First-principles data

Within PBE+D3, the (10-10) face of wurtzite AlP (t_film = 6.6 Å) is found to have an ionization energy of 5.73 eV.